RPBE ΔSCF on r²SCAN+rVV10 geometries run on bare Pt(111) surface, F atom (in F5Mo; bonded to Mo; one of 5 alike) of the adsorbed product of the step MoF6 → MoF5* + F*, coverage 0.94 per nm² (remark: not checked against measurements; the program warned about the relaxation's electronic state; the product may have lower forms; a charge-transfer final state, so the main line may lie higher) finished: F 1s binding energy shift relative to F bonded to Mo in gas-phase MoF6 (work function of the adsorbate-free surface added) = -4.11 eV
HSE06 ΔSCF on r²SCAN+rVV10 geometries run on hydroxylated monoclinic HfO2(001) surface (7.6 bridging OH/nm²), F atom (bonded to C; F-C 1.32 Å; one of 2 alike) of intact adsorbed hexafluoroacetylacetone (enol), coverage 0.95 per nm² (remark: not checked against measurements; at best metastable, as a reacted form is lower) finished: core-level F 1s binding-energy shift (relative to F bonded to C in gaseous Hhfac, F-C 1.35 Å) = -0.80 eV
r²SCAN ΔSCF on r²SCAN+rVV10 geometries run on AlN(10-10), with one NH2 on each top Al and one H on each top N, F atom (bonded to W; one of 6 alike) of intact adsorbed WF6, coverage 1.08 per nm² (remark: not checked against measurements; at best metastable, as a reacted form is lower; a bond of the surface opens) finished: ΔBE(F 1s) vs. F bonded to W in WF6(g) = -5.00 eV, F 1s binding-energy shift excluding final-state relaxation, relative to F bound to W in gaseous WF6 = -3.75 eV, F 1s core-level shift minus its initial-state part, relative to F bonded to W in gas-phase WF6 = -1.25 eV
PBEsol ΔSCF on r²SCAN+rVV10 geometries run on Al2O3 (amorphous, bare surface), F atom (in F5W; bonded to W, and to Al of the surface; F-W 2.12 Å, F-surface Al 1.78 Å) of reacted WF6 (split into F5W (on Al and O) and F (on Al)), coverage 0.90 per nm² (remark: not checked against measurements; one small patch, and a learned potential made the glass; other products may be lower; less sure, as electrons probably drifted into a level that the hole pulls down) finished: ΔBE(F 1s) vs. F bonded to W in WF6(g) = -0.77 eV
RPBE ΔSCF on r²SCAN+rVV10 geometries run on clean TiN(100), F atom (bonded to Ta, and to Ti of the surface; one of 4 alike) of intact adsorbed TaF5, coverage 0.86 per nm² (remark: not checked against measurements) finished: ΔE_B(F 1s) + Φ(adsorbate-free surface), relative to the average over 5 F bonded to Ta in gaseous TaF5 = -4.50 eV
r²SCAN ΔSCF run on fluorite calcium difluoride, Ca-site Y paired with interstitial H (Y_Ca–H_i), charge 0, atom: F with 3 Ca at 2.26 to 2.40 Å and 1 Y at 2.28 Å, 2.3 Å from the defect (remark: such values missed their lab check, which had only other elements) finished: F 1s XPS chemical shift relative to the defect-free host = 0.29 eV, F 1s initial-state CLS vs. defect-free bulk = 0.43 eV, screening contribution to the F 1s binding-energy shift with respect to the pristine crystal = -0.14 eV
PBEsol ΔSCF on r²SCAN geometries run on cubic yttrium(III) oxide (space group Ia-3, No. 206), O-site F paired with Y-site Hf (F_O–Hf_Y), charge 0, on the Y site with 6 O at 2.25 to 2.33 Å, atom: F with 4 Y at 2.28 to 2.44 Å and 5 O at 2.56 to 2.66 Å, part of the defect (remark: such values missed their lab check, which had only other elements) finished: F 1s core-level binding energy shift relative to substitutional F on the O site in charge state +1 = -1.47 eV
PBEsol ΔSCF on r²SCAN+rVV10 geometries run on hydroxylated monoclinic ZrO2(-111) surface (4.5 bridging OH/nm²), F atom (bonded to Zr of the surface; accepting an H bond from O; one of 2 alike) of reacted ClF3 (split into ClF (on O) and 2 × F (on Zr)), coverage 0.75 per nm² (remark: not checked against measurements; other products may be lower) finished: E_B(F 1s) minus mean E_B of the 3 F bonded to Cl in gaseous ClF3 = -4.55 eV
HSE06 ΔSCF on r²SCAN+rVV10 geometries run on hydroxylated wurtzite ZnO(10-10) (OH_t 3.0 nm⁻², OH_br 3.0 nm⁻², H2O 3.0 nm⁻²), F atom (in F5W; bonded to W; accepting an H bond from O; one of 4 alike) of the adsorbed product of the step O-H* + WF6 → O-WF5* + HF, coverage 0.75 per nm² (remark: not checked against measurements; the product may have lower forms; less sure, as electrons probably drifted into a level that the hole pulls down) finished: ΔBE(F 1s) vs. F bonded to W in WF6(g) = -2.63 eV
r²SCAN ΔSCF on r²SCAN+rVV10 geometries run on bare (001) surface of C54-TiSi2, F atom (bonded to Ti of the surface) of reacted CF (split into C (on Si and Ti) and F (on Ti)), coverage 0.64 per nm² (remark: not checked against measurements; the thin slab distorts; the surface is metastable, as it has a lower form; other products may be lower) finished: F 1s binding energy shift relative to F bonded to H in gas-phase HF (work function of the adsorbate-free surface added) = -6.81 eV, F 1s BE shift, initial-state part (adsorbate-free surface WF added, reference: F bonded to H in gas-phase HF) = -1.52 eV, electronic relaxation part of the work-function-corrected fluorine 1s XPS shift vs. F attached to H in HF vapour (Φ of the adsorbate-free surface added) = -5.29 eV